{"formula": "bare, unpassivated NiSi(010) (space group No. 62, Pnma setting, b shortest)", "case": "surface Si atom (bonded to 4 Ni and Si, and to O of the adsorbate; 0.1 Å above the adsorbate-free surface's top heavy atom; one of 3 alike) beside intact adsorbed Ti(OMe)4, coverage 0.89 per nm²", "xc": "r2SCAN+rVV10", "remark": "the thin slab distorts; the surface is metastable, as it has a lower form; partly dissociated, with a bond stretched by over 18%", "smallest bond length d(Si–Ni) [Å]": 2.22, "longest Si–Ni bond length [Å]": 2.39, "Si–Si bond length [Å]": 2.48, "bond length between surface Si and adsorbate O [Å]": 1.73}